Computed values

compound & system & functional & remark & result \\
\hline
(101) face of α-cristobalite (SiO2) bearing 4.9 single silanols (≡Si–OH) per square nanometre & reaction OH* + EtOH → OEt* + H2O (surface group's replacement), A_cell = 1.63 nm² & transition-state theory on HSE06-D3(BJ)//r2SCAN+rVV10 with a CCSD(T) cluster correction & not checked against measurements & log10 reaction rate (s⁻¹ per free site, from the gas, 1 Torr, 100 °C) -10.1; log10 reaction rate (s⁻¹ per free site, from the gas, 1 Torr, 200 °C) -7.9; log10 reaction rate (s⁻¹ per free site, from the gas, 1 Torr, 300 °C) -6.4; log10 reaction rate (s⁻¹ per free site, from the gas, 1 Torr, 400 °C) -5.4; log10(kf/s⁻¹) at 100 °C starting from the adsorbed pre-reaction complex -8.4; log10(kf/s⁻¹) at 200 °C starting from the adsorbed pre-reaction complex -4.1 \\
Si(111), with one H on each top Si atom & etch step Cl2(g) → Cl (on a further Si) + Cl (on its neighbour Si), with the surface's Si-Si and Si-Si parted, and Si-H formed (the first reaction of Cl2 near the Si-Si back bond of (*Si)3SiH), 1.15 nm² cell & transition-state theory on RPBE//r2SCAN+rVV10 & r2SCAN+rVV10 missed its lab check on barriers; another bond may react more easily & log10 of the rate per empty site in s⁻¹ for gas-phase reactant at 1 Torr crossing the barrier at 25 °C -11.3; log10 of the rate per empty site in s⁻¹ for gas-phase reactant at 1 Torr crossing the barrier at 250 °C -5.4; log10 of the rate per empty site in s⁻¹ for gas-phase reactant at 1 Torr crossing the barrier at 600 °C -2.2 \\